First-principles data

Crystal, Symmetry, Functional, Lowest optical phonon at the zone centre (negative if imaginary) [cm⁻¹]
tetragonal Ce2Co2PbGeH2, P4mm, SevenNet-l3i5 (machine-learned potential), 47.02